Cr2TlSe4 (space group P2/m, monoclinic); r2SCAN+rVV10; centroid of the occupied Se 4p PDOS (EF = 0): -2.63 eV
PdRb2ICl3 (space group Amm2, orthorhombic); r2SCAN+rVV10; average volume per atom: 33.5 Å³/atom
C14H15IO4S (space group P-1, triclinic); r2SCAN+rVV10; 3p orbital population per S atom (occupied states): 2.8; DOS-weighted average of E − E_VBM over occupied S 3p states: -4.85 eV; 5p orbital population per I atom (occupied states): 4.9; DOS-weighted average of E − E_VBM over occupied I 5p states: -1.54 eV
L12 Ir3Pa; r2SCAN meta-GGA; unscreened Drude plasma energy: 5.81 eV; lowest plasmon frequency: 15.05 eV; αs (opaque sample): 43 %; luminous transmittance of a 10 nm thick film: 20 %; avg. Im ε_inter for λ from 800 to 2500 nm: 30